First-principles data

DFT (r2SCAN) predicts that ScRh<sub>2</sub>Si<sub>2</sub> [I4/mmm] has a density of states within about 0.2 eV of the Fermi level of 0.402 states/eV per atom. hybrid DFT (HSE06) predicts that Mo<sub>3</sub>Ru<sub>2</sub>Ni [P-6m2] has a density of states within about 0.2 eV of the Fermi level of 0.609 states/eV per atom. r2SCAN+rVV10 predicts that Hf5Ru4Co [P4/mmm] has a density of states within about 0.2 eV of the Fermi level of 0.365 states/eV per atom. DFT (r2SCAN) predicts that a (110)-oriented MoAs<sub>2</sub> surface [Cmc2<sub>1</sub>] (9.3 Å thick) has a density of states within about 0.2 eV of the Fermi level of 0.600 states/eV per atom. BLYP predicts that YTaN<sub>2</sub> [R-3m] has a density of states within about 0.2 eV of the Fermi level of 0.342 states/eV per atom and a mean Fermi velocity of 6.164 10⁵ m/s. DFT-PBEsol gives a (100) surface slab of FePd<sub>2</sub>Cu (~8 Å slab cut parallel to {110} of the tetragonal parent structure, with Zn occupying the outermost Cu sites) a density of states within about 0.2 eV of the Fermi level of 0.775 states/eV per atom, a spin polarisation near the Fermi level of -65.34 % and a largest spin moment on one atom of 3.280 μB. vdW-DF3-opt1 gives a (10-10)-oriented RhNiP surface [P-62m] (20.4 Å thick) a density of states within about 0.2 eV of the Fermi level of 0.545 states/eV per atom. DFT-PBEsol gives Ba<sub>5</sub>Ag [P4/mmm] a density of states within about 0.2 eV of the Fermi level of 1.458 states/eV per atom. vdW-DF2 gives a (110)-oriented WAs<sub>2</sub> surface [Cmc2<sub>1</sub>] (12.6 Å thick) a density of states within about 0.2 eV of the Fermi level of 0.500 states/eV per atom. HSE12 gives a (110)-oriented Sc<sub>5</sub>Pd<sub>4</sub>Au surface [P4/mmm] (9.2 Å thick) a density of states within about 0.2 eV of the Fermi level of 0.468 states/eV per atom. DFT-PBEsol gives a (100)-oriented RhPt<sub>8</sub>Al<sub>2</sub> surface [C2/m] (13.3 Å thick) a density of states within about 0.2 eV of the Fermi level of 1.017 states/eV per atom. hybrid DFT (HSE06) gives the (001) surface of Ag2Al [C2/c] (6.9 Å film) (remark: doubtful) a density of states within about 0.2 eV of the Fermi level of 0.442 states/eV per atom. TM gives V<sub>2</sub>NiSi<sub>2</sub> [C2/m] a density of states within about 0.2 eV of the Fermi level of 0.476 states/eV per atom. r2SCAN+SOC predicts that a (100)-oriented TiMo<sub>2</sub>Al<sub>2</sub> surface [P4/mbm] (10.1 Å thick) has a density of states within about 0.2 eV of the Fermi level of 0.636 states/eV per atom. DFT (r2SCAN) gives a (100)-oriented Ti<sub>3</sub>MoGa<sub>2</sub> surface [Cmmm] (8.5 Å thick) a density of states within about 0.2 eV of the Fermi level of 0.953 states/eV per atom. hybrid DFT (HSE06) predicts that a (001)-oriented CaAuAl<sub>2</sub> surface [Cmcm] (10.5 Å thick) has a density of states within about 0.2 eV of the Fermi level of 0.389 states/eV per atom. DFT-PBEsol gives a (100)-oriented Ti<sub>6</sub>C<sub>2</sub>N surface [P4<sub>2</sub>/mnm] (5.0 Å thick) a density of states within about 0.2 eV of the Fermi level of 1.125 states/eV per atom. vdW-DF-C09 predicts that a (100)-oriented Sc<sub>2</sub>MoGa<sub>5</sub> surface [I4mm] (15.3 Å thick) has a density of states within about 0.2 eV of the Fermi level of 0.529 states/eV per atom. hybrid DFT (HSE06) gives a (110)-oriented Co<sub>4</sub>PdNi surface [Amm2] (6.4 Å thick) (remark: doubtful: the cells may be in different spin or electronic states, so their differences needn't come from the stated change) a density of states within about 0.2 eV of the Fermi level of 0.197 states/eV per atom, a spin polarisation near the Fermi level of 1.01 % and a largest spin moment on one atom of 2.251 μB. hybrid DFT (HSE06) gives the (10-10) surface of AgTlO2 [R-3m] (9.9 Å film) a density of states within about 0.2 eV of the Fermi level of 0.387 states/eV per atom. optB88-vdW predicts that a (11-20) surface slab of TaWC<sub>2</sub> (approximately 7 Å thick, with Mo on the outermost Ta sites) has a density of states within about 0.2 eV of the Fermi level of 0.583 states/eV per atom. DFT-PBEsol gives the (010) surface of TiW2AgAl5 [Fmm2] (20.2 Å film) a density of states within about 0.2 eV of the Fermi level of 0.712 states/eV per atom. hybrid DFT (HSE06) gives a (100)-oriented LaPdGeP surface [P4/nmm] (12.5 Å thick) a density of states within about 0.2 eV of the Fermi level of 0.359 states/eV per atom. SCAN+rVV10 predicts that a (110)-oriented Mn<sub>2</sub>GaGe surface [I4mm] (7.7 Å thick) has a density of states within about 0.2 eV of the Fermi level of 0.471 states/eV per atom, a spin polarisation near the Fermi level of -21.05 % and a largest spin moment on one atom of 3.945 μB.